Calculated properties

Compound, Symmetry, Functional, Result
monoclinic In₂AlCu₃Pt₆, "C2/m, no. 12", PET-OMat-S (machine-learned potential), lowest ω_opt(Γ) (< 0 if imaginary) 52.15 1/cm
monoclinic Sn₂TiTaSe₈, "C2/m, no. 12", PBEsol, ΔH_f -0.6 eV per atom